DFT results

At the harmonic transition-state theory on rev-vdW-DF2 level, the reaction MoO(HCl)(NH2)Cl2* → MoO(NH2)Cl2* + HCl* on Mo/N-terminated β-Mo2N(001) (remark: this method missed its lab check on barriers; the saddle is mainly another motion than the bond's breaking) shows a log10 of the forward rate constant in s⁻¹ at 200 °C of 6.5, a log10 of the forward rate constant in s⁻¹ at 300 °C of 7.9, a log10 of the forward rate constant in s⁻¹ at 400 °C of 8.9 and a log10 of the site-normalized backward rate constant in s⁻¹ at unit coverages, 300 °C of 6.8.